Simulation summary

- WRu7 in P-6m2, dilute Pd solute: DFT (r2SCAN) (remark: it replaces Ru; with a chemical potential of -0.01 eV for the replaced atom) heat of solution from its element 0.28 eV
- L10 NiCu, isolated Ta solute atom: DFT (r2SCAN) (remark: it replaces Cu; with a chemical potential of 0.0 eV for the replaced atom) heat of solution from its element -1.52 eV
- hexagonal Ti5Si3, isolated Y solute atom: DFT (r2SCAN) (remark: it replaces Ti; with a chemical potential of -0.71 eV for the replaced atom) heat of solution from its element 0.22 eV
- V8N in P42/mnm, dilute Si solute: DFT (r2SCAN) (remark: it replaces V; with a chemical potential of -0.03 eV for the replaced atom) heat of solution from its element -1.39 eV
- delta-WN, isolated P solute atom: DFT (r2SCAN) (remark: it replaces N; with a chemical potential of -0.94 eV for the replaced atom) heat of solution from its element 0.16 eV
- CaLa2Mg3 in P4/mmm, dilute W solute: DFT (r2SCAN) (remark: it replaces Mg; with a chemical potential of -0.23 eV for the replaced atom) heat of solution from its element 2.16 eV
- rhombohedral graphite (C) in R-3m, no. 166, isolated Al solute atom: r2SCAN+rVV10 (remark: it replaces C) heat of solution from its element 5.88 eV, heat of solution at saturation 6.27 eV, change of volume 8.1 Å³ per solute atom, strongest binding with a neighbouring vacancy 7.68 eV
- NbCrGe in P-62m, no. 189, isolated P solute atom: DFT (r2SCAN) (remark: it replaces Ge; with a chemical potential of -0.04 eV for the replaced atom) heat of solution from its element -1.41 eV
- Nb, isolated Cu solute atom: DFT (r2SCAN) (remark: it replaces Nb) heat of solution from its element 0.47 eV, heat of solution at saturation 0.50 eV, change of volume -5.9 Å³ per solute atom, strongest binding with a neighbouring vacancy 0.43 eV
- NbNiP in Pnma, dilute Al solute: DFT (r2SCAN) (remark: it replaces P; with a chemical potential of -1.51 eV for the replaced atom) heat of solution from its element -0.25 eV
- stannite-type Cu2HgSnTe4, isolated Mn solute atom: r2SCAN+rVV10 (remark: it replaces Hg; with a chemical potential of -0.25 eV for the replaced atom) heat of solution from its element -0.88 eV
- L12 TiPt3 in Pm-3m, dilute Si solute: DFT (r2SCAN) (remark: it replaces Ti; with a chemical potential of -3.2 eV for the replaced atom) heat of solution from its element -0.74 eV